Simulation summary

[MACE-MPA-0 (machine-learned potential)] ordered Zr₀.₇₅Ti₀.₂₅N [Pm-3m, cubic], substitutional molybdenum on the titanium site (Mo_Ti), 1/4 substitution: substitution energy E_sub = 2.38 eV
[r²SCAN] rutile zinc difluoride, substitutional aluminum on the zinc site (Al_Zn), 1/8 substitution (remark: doubtful): substitution energy E_sub = -2.01 eV
[PBE] Sr₅Si₃ [Fmmm, orthorhombic]: mean density of states in a window of roughly ±0.4 eV centred on E_F = 0.484 states/eV per atom
[PBEsol] CoCuSi₂ [Pmn2₁, orthorhombic]: mean density of states in a window of roughly ±0.2 eV centred on E_F = 0.391 states/eV per atom
[HSE06@PBE] MgGeN2 [P3m1], (11-20) surface, 6.5 Å film: electron affinity (EA) = 3.85 eV
[PBEsol] ordered Hf₀.₅Ti₀.₅O₂ [Pc, monoclinic]: V/N = 11.4 Å^3/atom
[PET-OMAD-S (machine-learned potential)] Ta₂Nb₄C₃ [C2/m, monoclinic], (110) surface, slab thickness = 5.9 Å: surface energy per unit area = 2.98 J/m^2
[PBE] W₂MoSi₆ [C222, orthorhombic], neutral molybdenum vacancy (V_Mo), simulation box of 36 atoms: mean outward relaxation of the nearest neighbours around the defect = -0.076 Å, greatest distance moved by any host atom = 0.120 Å
[PBE+D3(BJ)] BiSb₃Se₂Te₄ [Cm, monoclinic]: formation energy per atom = -0.22 eV/atom
[PBEsol] Co3Ni3P4 [Pmm2] (remark: doubtful: the average over energy may be far from the value at the Fermi level itself, and can even change the other way): mean density of states in a window of roughly ±0.4 eV centred on E_F = 0.420 states/eV per atom
[r²SCAN] tantala [Cmmm, orthorhombic], (010) surface, slab thickness = 13.0 Å: surface energy per unit area = 0.79 J/m^2
[PET-MAD-S 1.6 (machine-learned potential)] CdAl₂SnSb₄ [Cm, monoclinic]: bulk modulus B = 46 GPa
[PBE] ordered Sn₀.₃Ge₀.₃Si₀.₄ [Cm, monoclinic], neutral silicon vacancy (V_Si) (next to 3 Ge and 1 Sn), 30-atom host supercell, chemical potentials taken from the elemental phases (remark: doubtful): defect formation energy = 1.89 eV
[WC] TiMoN2 [P3m1], O substituting for N (site 2 of 4), 25% O: largest single-site spin moment (m_max) = 0.001 μ_B
[LDA] ordered In₀.₅Ga₀.₅As₀.₅Sb₀.₅ [R3m, rhombohedral], (11-20) surface, slab thickness = 8.5 Å: average nearest-neighbor distance = 2.543 Å, vertical distance between the film's topmost and bottommost nuclei = 7.601 Å, min. internuclear distance = 2.442 Å
[PW91] YAg₄In [F-43m, cubic] (remark: doubtful): mean density of states in a window of roughly ±0.4 eV centred on E_F = 0.140 states/eV per atom
[PBE] ordered Sn₀.₇₅Ge₀.₂₅O₂ [Immm, orthorhombic], neutral oxygen vacancy (V_O) (site 1 of 3), 24-atom host supercell, chemical potentials taken from the elemental phases: defect formation energy = 3.73 eV
[LAK] Sr₂CdSi₂O₇ [P-42₁m, tetragonal]: direction-averaged hole mass m_h (harmonic mean) = 2.598 mₑ
[vdW-DF2] copper chromium diselenide [R3m, rhombohedral], (11-20) surface, slab thickness = 3.7 Å: theoretical band gap = 0.00 eV
[PBE] ZrTiO4 [I-4m2]: cell length a = 3.919 Å, c-axis lattice parameter = 10.25 Å
[PBEsol] CuGaSSe [I2₁2₁2₁, orthorhombic]: theoretical largest gap near E_F = 0.410 eV, theoretical energy of the lowest unoccupied state relative to the highest occupied state = 0.410 eV; vs lab value: CuGaSSe (I-42d): optical gap 1.92 eV (absorption)
[HSE06@PBE] Ge₂CO₂ [I-4m2, tetragonal], two-dimensional crystal, 2L: electron affinity (EA) = 5.56 eV
[PW91] ZnSnAsSb [R3m, rhombohedral], (11-20) surface, slab thickness = 4.3 Å: ionisation energy = 4.86 eV
[rSCAN] GaP [R-3m], (0001) surface, 6.4 Å film: ionisation energy = 5.09 eV; vs lab value: GaP (F-43m): ionisation energy 6 eV (approximate)
[PBE+D3(BJ)] alpha-SnO [P4/nmm], sheet, 1 layer: ionisation energy = 5.41 eV; vs lab value: SnO (P4/nmm): ionisation energy 4.65 eV (film, p-type, measured in air, photoelectron spectroscopy in air)
[PBE+D3] ordered AlP₀.₂As₀.₈ [R3m, rhombohedral], (11-20) surface, slab thickness = 8.0 Å: electron affinity (EA) = 4.11 eV
[PBE+D3(BJ)] ordered Zr₀.₅Ti₀.₅Se₂ [P2/m, monoclinic], substitutional lanthanum on the zirconium site (La_Zr), 1-in-4 doping, with +2.4% equibiaxial strain parallel to (100): mean density of states in a window of roughly ±0.4 eV centred on E_F = 0.229 states/eV per atom
[RPBE] CoPdNi [P3m1, trigonal], (11-20) surface, slab thickness = 3.9 Å: mean density of states in a window of roughly ±0.2 eV centred on E_F = 1.359 states/eV per atom, spin polarization near E_F = -74.79 %, largest single-site spin moment (m_max) = 2.095 μ_B
[HSE06] titanium orthosilicate [Pmc2₁, orthorhombic]: theoretical minimum direct band gap = 5.468 eV
[PBEsol] BaSrRuO₄ [I4mm, tetragonal], (100) surface, slab thickness = 5.8 Å: surface energy per unit area = 1.15 J/m^2
[rVV10] ordered W₀.₅Mo₀.₅STe [P-6m2, hexagonal], neutral tungsten vacancy (V_W), -1.6% biaxial strain in the (0001) plane of the ordered structure, 24-atom supercell, referenced to the pure elements: defect formation energy = 1.46 eV
[PBEsol] covellite copper monosulfide: cell length a = 3.743 Å, c-axis lattice parameter = 16.18 Å; vs lab value: a = 3.792, c = 16.34 Å (covellite, 298 K, X-ray diffraction)